When MnPd4In (Cmcm) is calculated with r²SCAN, the crystal density is 10.52 g/cm3, the energy relative to competing phases is 23 meV per atom, the cohesive energy Ec is 4.17 eV/atom and the N(EF) is 0.36 per eV per atom.

We ran r²SCAN on PbBe4HfO7 (F-43m) and found that its crystal density is 7.22 g/cm3 and its cohesive energy Ec is 6.27 eV/atom.

We ran r²SCAN on LuSiO2(BO3) (P21/c) and found that its crystal density is 5.24 g/cm3, its energy relative to competing phases is 102 meV per atom and its cohesive energy Ec is 6.79 eV/atom.

We ran r2SCAN+rVV10 on LiMg3IrPtGa2 (P-4m2) and found that its crystal density is 8.33 g/cm3, its energy relative to competing phases is 74 meV per atom, its cohesive energy Ec is 3.87 eV/atom and its N(EF) is 0.35 per eV per atom.

We ran r²SCAN on BaIr2O6 (P-31m) and found that its crystal density is 7.55 g/cm3, its energy relative to competing phases is 21 meV per atom, its cohesive energy Ec is 5.11 eV/atom and its N(EF) is 0.10 per eV per atom.

When Nb2B3 (Cmcm) is calculated with r²SCAN, the crystal density is 7.19 g/cm3, the energy relative to competing phases is -7 meV per atom, the cohesive energy Ec is 7.11 eV/atom and the N(EF) is 0.27 per eV per atom.

When Tl2Ga2Se3S (Fmm2) is calculated with r²SCAN, the crystal density is 6.51 g/cm3, the energy relative to competing phases is 22 meV per atom and the cohesive energy Ec is 3.24 eV/atom.

When BiScO4 (P2/c) is calculated with r2SCAN+rVV10, the crystal density is 7.04 g/cm3, the energy relative to competing phases is 18 meV per atom and the cohesive energy Ec is 5.23 eV/atom.